Task: estimate the HSE06 hybrid DFT result for the point defect Br_O in m-HfO2 (charge 0, spin 1/2, on the O site with 3 Hf at a mean 2.08 Å, about C1 symmetry, nucleus: O with 4 Hf at 2.12 to 2.21 Å, 2.12 Å from the atom with the most spin).
Answer: smallest-magnitude principal value of the ¹⁷O hyperfine tensor 2.56 MHz, oxygen-17 hyperfine interaction tensor eigenvalue with the middle absolute value 3.89 MHz, ¹⁷O principal hyperfine coupling constant (largest in magnitude) -5.88 MHz and core-polarization contribution to the ¹⁷O isotropic hyperfine coupling constant 0.87 MHz

Q: What does HSE06 hybrid DFT give for the point defect Mn_Ti in rutile O2Ti (P42/mnm) (charge +1, spin 2, about C1 symmetry, nucleus: O with 1 Mn at 1.86 Å and 2 Ti at 1.95 to 1.96 Å, 1.86 Å from the atom with the most spin) (remark: a lower, rearranged state exists)?
A: The smallest-magnitude principal value of the ¹⁷O hyperfine tensor is 0.27 MHz, the oxygen-17 hyperfine interaction tensor eigenvalue with the middle absolute value is 1.76 MHz, the ¹⁷O principal hyperfine coupling constant (largest in magnitude) is 7.83 MHz and the core-polarization contribution to the ¹⁷O isotropic hyperfine coupling constant is -0.28 MHz.

Q: What does HSE06 hybrid DFT give for the (Y_Zr + N_O) complex in monoclinic O2Zr (P21/c) (charge +1, spin 1/2, on the O site with 3 Zr at a mean 2.09 Å, about C1 symmetry, nucleus: O with 3 Zr at 2.07 to 2.12 Å, 2.71 Å from the atom with the most spin)?
A: The smallest-magnitude principal value of the ¹⁷O hyperfine tensor is -4.51 MHz, the oxygen-17 hyperfine interaction tensor eigenvalue with the middle absolute value is -4.58 MHz, the ¹⁷O principal hyperfine coupling constant (largest in magnitude) is -18.2 MHz and the core-polarization contribution to the ¹⁷O isotropic hyperfine coupling constant is 3.57 MHz.

Task: estimate the HSE06 hybrid DFT result for Y on Al's site next to Zn on Al's site in α-Al2O3 (R-3c) (charge +1, spin 1, about C1 symmetry, nucleus: O with 3 Al at 1.89 to 1.96 Å, 2.79 Å from the atom with the most spin).
Answer: smallest-magnitude principal value of the ¹⁷O hyperfine tensor 26.3 MHz, oxygen-17 hyperfine interaction tensor eigenvalue with the middle absolute value 28.1 MHz, ¹⁷O principal hyperfine coupling constant (largest in magnitude) -135 MHz and core-polarization contribution to the ¹⁷O isotropic hyperfine coupling constant 46.1 MHz

Q: What does HSE06 hybrid DFT give for Si on Hf's site next to interstitial O in HfZrO4 (Pc) (polar orthorhombic phase, Hf and Zr in alternate (001) planes, charge -1, spin 1/2, about C1 symmetry, nucleus: O with 1 Si at 1.76 Å, 1 Hf at 2.18 Å and 1 Zr at 2.37 Å, 2.49 Å from the atom with the most spin) (remark: this charge is never the stable one)?
A: The smallest-magnitude principal value of the ¹⁷O hyperfine tensor is -4.90 MHz, the oxygen-17 hyperfine interaction tensor eigenvalue with the middle absolute value is -4.92 MHz, the ¹⁷O principal hyperfine coupling constant (largest in magnitude) is -23.6 MHz and the core-polarization contribution to the ¹⁷O isotropic hyperfine coupling constant is 5.04 MHz.

Task: estimate the HSE06 hybrid DFT result for the (Mg_Ga + In_Ga) complex in monoclinic Ga2O3 (charge +1, spin 1, on the Ga site with 6 O at a mean 2.00 Å and the Ga site with 6 O at a mean 2.00 Å, about C1 symmetry, nucleus: O with 2 Ga at 1.92 to 2.12 Å and 1 Mg at 2.15 Å, with the most spin).
Answer: smallest-magnitude principal value of the ¹⁷O hyperfine tensor 38.5 MHz, oxygen-17 hyperfine interaction tensor eigenvalue with the middle absolute value 39.5 MHz, ¹⁷O principal hyperfine coupling constant (largest in magnitude) -156 MHz and core-polarization contribution to the ¹⁷O isotropic hyperfine coupling constant 55.4 MHz

Q: What does HSE06 hybrid DFT give for the point defect Pd_Zn in wurtzite OZn (charge +1, spin 3/2, about C3v symmetry, nucleus: O with 4 Zn at 1.95 to 1.98 Å, 4.99 Å from the atom with the most spin, mean of 6 alike)?
A: The smallest-magnitude principal value of the ¹⁷O hyperfine tensor is -0.22 MHz, the oxygen-17 hyperfine interaction tensor eigenvalue with the middle absolute value is -0.25 MHz, the ¹⁷O principal hyperfine coupling constant (largest in magnitude) is -1.81 MHz and the core-polarization contribution to the ¹⁷O isotropic hyperfine coupling constant is 0.38 MHz.

Q: What does HSE06 hybrid DFT give for the point defect Ni_Sn in rutile O2Sn (P42/mnm) (charge -2, spin 1, about D2h symmetry, nucleus: O with 3 Sn at 2.04 to 2.09 Å, 4.69 Å from the atom with the most spin, mean of 2 alike)?
A: The smallest-magnitude principal value of the ¹⁷O hyperfine tensor is -3.09 MHz, the oxygen-17 hyperfine interaction tensor eigenvalue with the middle absolute value is -3.11 MHz, the ¹⁷O principal hyperfine coupling constant (largest in magnitude) is -4.16 MHz and the core-polarization contribution to the ¹⁷O isotropic hyperfine coupling constant is 0.13 MHz.